DFT results

C15H9BrCl2O in P-1; r2SCAN+rVV10; nearest neighbours (C–H) 1.08 Å; nearest neighbours (C–O) 1.23 Å; nearest neighbours (C–C) 1.35 Å; nearest neighbours (C–Cl) 1.72 Å; nearest neighbours (C–Br) 1.89 Å